When the (001) surface of IrPt8 [I4/mmm] (7.8 Å film) is calculated with PBEsol, the work function φ is 5.7 eV. When a neutral Fe vacancy in Ba3Fe3Si2TaO14 [P321] (46-atom cell) is calculated with N12 (remark: not the ground state), the net spin magnetisation per cell is 22 μB and the maximum spin magnetic moment on a single atom is 3.819 μB.